Computed values

With HSE06 (relaxed in HSE06) + transition-state theory with r²SCAN prefactors, we obtain for V_O in low-density a-InGaZnO4 (5.24 g/cm³) (168-atom sample no. 6) (remark: a learned potential made the glass; not checked against measurements; corrected for the glass's own relaxation) a log10 of the defect diffusion coefficient in cm²/s for charge state +2 at 100 °C of -24.6, a log10 of the defect diffusion coefficient in cm²/s for charge state +2 at 200 °C of -19.4, a log10 of the defect diffusion coefficient in cm²/s for charge state +2 at 300 °C of -16.1 and a log10 of the defect diffusion coefficient in cm²/s for charge state +2 at 400 °C of -13.8.